Calculated properties

According to PBE, Ca$_5$Sb$_3$ (space group P6$_3$/mcm, no. 193) has a density of 3.77 g cm⁻³, an energy relative to competing phases of -39 meV atom⁻¹, a crystal binding energy relative to isolated atoms of 3.20 eV/atom and a N(E$_F$) of 0.17 per eV per atom.
At the r²SCAN+rVV10 level, příbramite (copper antimony diselenide) (space group Pnma, no. 62) shows a net magnetic moment μ of 0.00 Bohr magnetons per atom.